Simulation summary

oxygen ingress at the Al/Ni-terminated (110) face of NiAl, O overlayer of areal density 10.0 nm⁻² (7 atoms per cell), most weakly held atom penetrating from its optimal site no more than 2.15 Å beneath the surface to its optimal site 2.15 to 4.3 Å beneath it, remainder left adsorbed by BEEF-vdW + harmonic transition-state theory on rescaled rev-vdW-DF2 geometries and vibrations (remark: not checked against measurements) → rate constant at 200 °C expressed as log₁₀(k/s⁻¹) -2.7, rate constant at 300 °C expressed as log₁₀(k/s⁻¹) 0.0, rate constant at 400 °C expressed as log₁₀(k/s⁻¹) 1.9
amorphous hydrogenated silicon with 10 at.% hydrogen content (simulated as H12Si108), reaction Si-Si + H2 → Si-H + H-Si of one molecule with one Si-Si bond, one 2.34 Å Si–Si′ bond selected for low TS energy, attacked Si with 4 Si nearest neighbors, leaving Si′ with 4, ∠Si–Si′–Si = 93°, 104°, 139° from this bond by transition-state theory on r²SCAN+rVV10 (remark: not checked against measurements; a learned potential made the glass; other bonds change too; may be several orders of magnitude too high; the highest of 3 saddles; rough, as the saddle's unstable mode wasn't resolved; no tunnelling or back reaction) → log10 rate coefficient (s⁻¹, molecule already at the bond, 25 °C) 2.5